Simulation summary

[r2SCAN+rVV10] bare ruthenium(0001), inhibitor layer of trimethylamine (bound by NMe3 → C3H8N* + ½ H2), surface cell area 1.57 nm², 0.6 molecules nm⁻²: work function = 4.39 eV
[r2SCAN] Ta (Im-3m), free-standing 1.32 nm diameter [100] nanowire, 25 atoms per repeat (remark: this method missed its lab check on elements' work functions; magnetic here, unlike the bulk, perhaps spuriously): work function = 4.22 eV
[r2SCAN on rescaled PBEsol geometries] Pt (Fm-3m), suspended (100)-oriented film, 2.94 nm in thickness,, 15 monolayers (remark: this method missed its lab check on elements' work functions): work function = 5.76 eV
[r2SCAN+rVV10] Os on Al(110) in pseudomorphic registry, θ = 2 ML (remark: the first layer mixes with or tears the substrate; a form with a torn or sheared substrate is lower): work function = 5.10 eV, shortest distance from the first layer to substrate Al = 2.65 Å, magnitude of the top layer's Hirshfeld spin moment per atom = 0.00 μB, top layer's d-band centre relative to the Fermi level = -1.52 eV
[r2SCAN+rVV10] pseudomorphic Hf on Nb(100), 1 monolayer: work function = 3.50 eV, shortest distance from the first layer to substrate Nb = 2.87 Å, Bader charge per atom of the first layer = 0.29 e, magnitude of the top layer's Hirshfeld spin moment per atom = 0.00 μB, top layer's d-band centre relative to the Fermi level = 1.76 eV
[rev-vdW-DF2] adsorbed PF3 layer on Mo–N-terminated β-phase Mo2N(001), 1.08 nm² of surface per periodic cell (remark: at best metastable in rev-vdW-DF2): work function (0.9 per nm²) = 4.45 eV, mean Bader charge per adsorbate (0.9 per nm²) = -0.24 e, work function (3.7 per nm²) = 4.84 eV, mean Bader charge per adsorbate (3.7 per nm²) = -0.24 e, work function (4.6 per nm²) = 4.91 eV, mean Bader charge per adsorbate (4.6 per nm²) = -0.23 e
[rev-vdW-DF2//r2SCAN+rVV10] H-adsorbed Al(111) (θ = 7.3 H/nm², initially adsorbate-free surface), simulation cell with a 0.83 nm² cross-section parallel to the surface (remark: a rebuilt layer, which a real surface needn't reach; r2SCAN+rVV10 missed its lab check on level shifts): work function = 4.36 eV, change in work function from the unmodified surface = 0.12 eV
[PBEsol on rescaled r2SCAN geometries] PtAl (P213), free-standing 0.46 nm diameter [110] nanowire, 8 atoms per repeat, as Al4Pt4 (remark: this method missed its lab check on elements' work functions; partly reconstructed from the ideal cut; counted from a Fermi level inside its gap): work function = 4.55 eV
[rev-vdW-DF2] Si(ads) on Ti5Si3(0001), mixed Si–Ti termination, 1.44 nm² of surface per periodic cell (remark: lies above a mixture of thinner and denser layers in rev-vdW-DF2): work function (14.6 per nm²) = 4.75 eV, mean Bader charge per adsorbate (14.6 per nm²) = -0.16 e
[rev-vdW-DF2] cyclopentadienyl (Cp) adlayer on Al/Ir-terminated IrAl(110), 1.79 nm² of surface per periodic cell (remark: lies above a mixture of thinner and denser layers in rev-vdW-DF2): work function (3.4 per nm²) = 3.78 eV, mean Bader charge per adsorbate (3.4 per nm²) = -0.78 e
[r2SCAN+rVV10] pseudomorphic Re on Ir(100), 2 monolayers: work function = 4.86 eV, shortest distance from the first layer to substrate Ir = 2.72 Å, Bader charge per atom of the first layer = 0.36 e, magnitude of the top layer's Hirshfeld spin moment per atom = 0.00 μB, top layer's d-band centre relative to the Fermi level = -0.84 eV
[rev-vdW-DF2] one Cd atom on suspended single-layer 1H-TaS2 containing one Ta vacancy, adsorption geometry, 47-atom sheet under periodic boundary conditions: work function (on the atom's side) = 6.12 eV
[r2SCAN+rVV10] coherent Mg film on TiN(111) whose next N plane is entirely O, 1 ML coverage (remark: an idealized termination): work function = 3.67 eV, shortest distance from the first layer to substrate O = 2.02 Å, magnitude of the top layer's Hirshfeld spin moment per atom = 0.00 μB
[PBEsol on rescaled r2SCAN geometries] Ir (Fm-3m), suspended (111)-oriented film, 0.44 nm in thickness,, 2 monolayers (remark: this method missed its lab check on elements' work functions): work function = 5.54 eV
[r2SCAN+rVV10] pseudomorphic Au on Mo(100), 2 monolayers (remark: the slab's magnetism may be an artefact): work function = 4.91 eV, shortest distance from the first layer to substrate Mo = 2.85 Å, Bader charge per atom of the first layer = -0.40 e, magnitude of the top layer's Hirshfeld spin moment per atom = 0.00 μB, top layer's d-band centre relative to the Fermi level = -3.52 eV
[r2SCAN+rVV10] pseudomorphic Nb on bare TiC(100), 3 monolayers: work function = 4.08 eV, shortest distance from the first layer to substrate C = 2.14 Å, Bader charge per atom of the first layer = 0.35 e, magnitude of the top layer's Hirshfeld spin moment per atom = 0.00 μB, top layer's d-band centre relative to the Fermi level = 0.77 eV
[r2SCAN] AsNb (I4_1md), suspended (001)-oriented film, 1.18 nm in thickness,, asymmetric slab of 8 atomic layers, Nb-terminated top surface (remark: this method missed its lab check on elements' work functions; magnetic here, unlike the bulk, perhaps spuriously): work function (mean of the top and bottom faces) = 4.44 eV
[rev-vdW-DF2] an adlayer of Cp on Mo(321), 1.67 nm² cell: work function (4.2 per nm²) = 3.35 eV, mean Bader charge per adsorbate (4.2 per nm²) = -0.99 e
[rev-vdW-DF2//r2SCAN+rVV10] H-adsorbed W(110) (θ = 7.1 H/nm², initially adsorbate-free surface), simulation cell with a 0.85 nm² cross-section parallel to the surface (remark: r2SCAN+rVV10 missed its lab check on level shifts): work function = 4.84 eV, change in work function from the unmodified surface = -0.15 eV
[rev-vdW-DF2] adsorbed NO on the (211) surface of rhodium, 1.07 nm² of surface per periodic cell: work function (0.9 per nm²) = 5.37 eV, mean Bader charge per adsorbate (0.9 per nm²) = -0.38 e, work function (3.7 per nm²) = 5.76 eV, mean Bader charge per adsorbate (3.7 per nm²) = -0.33 e, work function (5.6 per nm²) = 5.93 eV, mean Bader charge per adsorbate (5.6 per nm²) = -0.36 e
[RPBE on rescaled PBEsol geometries] AlCo (Pm-3m), freestanding NW (wire axis ∥ [110], D = 0.46 nm), 6 atoms per unit cell, composition Al3Co3 (remark: this method missed its lab check on elements' work functions; partly reconstructed from the ideal cut): work function = 4.01 eV
[r2SCAN+rVV10] epitaxial Zr film lattice-matched in plane to the bare TiC(100) substrate, 1 ML coverage: work function = 4.14 eV, shortest distance from the first layer to substrate C = 2.21 Å, Bader charge per atom of the first layer = 0.37 e, magnitude of the top layer's Hirshfeld spin moment per atom = 0.98 μB, top layer's d-band centre relative to the Fermi level = 1.63 eV
[rev-vdW-DF2] C6H6* adlayer on hexagonal MoSi2(10-11) (Si termination), 1.78 nm² of surface per periodic cell: work function (0.6 per nm²) = 4.92 eV, mean Bader charge per adsorbate (0.6 per nm²) = 0.00 e, work function (1.1 per nm²) = 4.80 eV, mean Bader charge per adsorbate (1.1 per nm²) = 0.00 e, work function (1.7 per nm²) = 4.77 eV, mean Bader charge per adsorbate (1.7 per nm²) = -0.01 e
[PBEsol on rescaled r2SCAN geometries] AlNi (Pm-3m), freestanding NW (wire axis ∥ [100], D = 1.71 nm), 56 atoms per unit cell, composition Al28Ni28 (remark: this method missed its lab check on elements' work functions): work function = 4.58 eV
[r2SCAN+rVV10] pseudomorphic Fe on Pt(100), 3 monolayers (remark: the program warned about an electronic state): work function = 3.92 eV, shortest distance from the first layer to substrate Pt = 2.59 Å, Bader charge per atom of the first layer = 0.44 e, magnitude of the top layer's Hirshfeld spin moment per atom = 3.22 μB, top layer's d-band centre relative to the Fermi level = -1.56 eV
[r2SCAN] CoSi2 (Fm-3m), suspended (110)-oriented film, 1.13 nm in thickness,, 6 atomic layers thick, top surface covered by an ordered fluorine overlayer at 5 atoms nm⁻² (remark: this method missed its lab check on elements' work functions): work function (mean of the top and bottom faces) = 5.26 eV
[RPBE on rescaled r2SCAN geometries] MoP (P-6m2), suspended (0001)-oriented film, 1.75 nm in thickness,, ordered array of 5.5 oxygen adatoms per nm² on the upper face of 11 atomic layers ending in molybdenum on both sides (remark: this method missed its lab check on elements' work functions): work function (mean of the top and bottom faces) = 4.27 eV
[rev-vdW-DF2] an adlayer of atomic Si on Ni/Si-terminated NiSi(111), 1.16 nm² cell (remark: lies above a mixture of thinner and denser layers in rev-vdW-DF2): work function (10.4 per nm²) = 4.71 eV, mean Bader charge per adsorbate (10.4 per nm²) = 0.08 e
[RPBE on rescaled r2SCAN geometries] Ag (Fm-3m), free-standing 0.55 nm diameter [110] nanowire, 4 atoms per repeat (remark: this method missed its lab check on elements' work functions): work function = 4.20 eV
[rev-vdW-DF2] adsorption layer of CH3O on the (10-11) facet of epsilon-phase TaN with nitrogen termination, 1.12 nm² of surface per periodic cell: work function (5.4 per nm²) = 3.39 eV, mean Bader charge per adsorbate (5.4 per nm²) = -0.59 e, work function (6.3 per nm²) = 3.41 eV, mean Bader charge per adsorbate (6.3 per nm²) = -0.60 e, work function (7.1 per nm²) = 3.22 eV, mean Bader charge per adsorbate (7.1 per nm²) = -0.61 e
[r2SCAN] Nb (Im-3m), freestanding NW (wire axis ∥ [110], D = 0.63 nm), 8 atoms/cell (remark: this method missed its lab check on elements' work functions): work function = 3.60 eV
[PBEsol on rescaled r2SCAN geometries] NiSi2 (Fm-3m), suspended (111)-oriented film, 2.18 nm in thickness,, 21 atomic layers, Si termination top and bottom, bulk-truncated d_12(Si–Ni) = 0.78 Å (remark: this method missed its lab check on elements' work functions): work function = 4.56 eV